Simulation summary

| Compound | Symmetry | Case | Theory | Remark | Result |
|---|---|---|---|---|---|
| AlIn2Se2S2 | C2/m | - | PBEsol | - | longitudinal acoustic velocity (polycrystalline average) 4.236 km/s; S-wave velocity of the polycrystalline material 2.398 km/s; elastic-constant Debye temperature TD 285.4 K |
| Ga1 Ir1 Mn1 | #107 | - | PBEsol | not the ground state | volume per atom 12.9 Å3/atom |
| Cu1 Mg1 Ni1 Sn1 | #216 | - | PET-OMat-S (machine-learned potential) | - | ΔEf -0.17 eV/atom |
| Cd1 Sn1 Te4 Zn2 | #82 | +0.75% uniaxial strain along [001] | vdW-DF2 | - | computed energy gap 0.36 eV |
| Mo1 Nb1 Pt1 Ru1 | #40 | - | PBEsol | - | volume per atom 15.3 Å3/atom |
| Hf2 S4 Se6 Sn3 | #156 | - | r²SCAN+rVV10 | - | volume per atom 24.6 Å3/atom |
| Br1 Ca2 H2 I1 | #99 | - | PBEsol+D3(BJ) | doubtful: it relaxed to a cell whose proportions differ from the given one's by over 8% | min. optical phonon freq. at Γ (imag. as negative) 90.84 cm-1 |
| Ba1 Ni1 O4 Sr2 | #15 | at 7.5 GPa | r²SCAN+rVV10 | - | total magnetic moment per atom 0.25 Bohr magnetons per atom |
| S4 V1 Zr1 | #10 | - | PBEsol+DMFT | - | largest screened d-shell local moment in the paramagnetic phase 0.890 μ_B; largest unscreened (instantaneous) d-shell local moment 1.893 μ_B; mass enhancement factor 1.721 |
| ordered ScP0.25Sb0.75 | #65 | - | LDA | without LO-TO splitting | highest-frequency Γ mode without LO–TO splitting 280 cm-1 |
| Ag1 Ga1 Ge1 Se4 | #82 | - | r2SCAN | - | volume per atom 25.5 Å3/atom |
| Y3Zr | Pmm2 | - | PBEsol | - | volume per atom 28.5 Å3/atom |